Simulation summary

[DFT-r2SCAN] Ti₂NbAl₅ [P4/mbm]: shear modulus = 89 GPa, Young's modulus = 216 GPa